Within HSE06, MnAl2Se2S2 in C2, No. 5 is found to have a calculated E_g (direct) of 3.68 eV.
Within r2SCAN+U+rVV10, CuFeI2Cl2 in C2, No. 5 is found to have a calculated E_g (direct) of 0.88 eV and a calculated fundamental gap including spin–orbit effects of 0.75 eV.